DFT results

At the B3LYP-D4/C-PCM level, Si–N bond cleavage by aqueous OH⁻ in the silicon nitride cluster model Si(OH)3-NHSi(NH2)3 (with 3 extra explicit water molecules and 1 M etchant, via an associative route) (remark: this method missed its lab check; ωB97M-V's Si-N barriers are far below those from measured etch rates) shows a Gibbs free energy at 25 °C of the upper point relative to the lower point (points taken from the ωB97M-V barrier) of 64.7 kJ mol⁻¹.
At the r2SCAN molecular dynamics level, the recoil ejection of O from the surface of rearranged form of fluorinated wurtzite ZnO(10-10), with F (O atom 1.73 Å below the topmost atom, with 3 O-Zn bonds to the surface, 7.284 eV recoil along the outward surface normal, 1.34 nm² cell, 0 K, single trajectory) shows a maximum restoring force on the O atom of 4.93 eV/Å, an O rise at F_max of 1.15 angstrom, an ejection angle from the surface normal as the O clears the surface of 28 degrees, a kinetic energy of O parallel to the surface at the moment of escape of 0.08 eV, a kinetic energy of the substrate when O clears the surface of 0.32 eV and a largest displacement of any substrate atom when the oxygen atom breaks free of the surface of 0.43 angstrom.
According to PBE0-D3(BJ)/SMD//B3LYP-D4, HF-induced splitting of Si(OH)F2-OSiH3 (SiO2 model cluster) at its Si–O bond under aqueous conditions (with 2 extra explicit water molecules and 1 M etchant, via an associative route) (remark: this method missed its lab check) has a ΔG(separated reactants → reactant complex) at 25 °C of 15.0 kJ mol⁻¹, a ΔG‡(TS1) vs. separated reactants (Si–F formation + H transfer, 25 °C) of 38.6 kJ mol⁻¹, a ΔG for forming the first intermediate, an adduct, from the separate reactants at 25 °C of 19.5 kJ mol⁻¹, a G(INT2, adduct) − G(separated reactants) at 25 °C of 30.0 kJ mol⁻¹, a ΔG(separated reactants → Si-O cleavage TS3) at 25 °C of 38.8 kJ mol⁻¹ and a G(product complex) − G(separated reactants) at 25 °C of 29.7 kJ mol⁻¹.
At the B2GP-PLYP-D3(BJ)//ωB97X-D3(BJ) level, the gas-phase dissociative electron attachment e⁻ + Hf(allyl)(NMe2)3 → Hf(allyl)(NMe2)2 + NMe2⁻ (remark: not checked against measurements) shows a thermochemical onset at 0 K of 3.18 eV.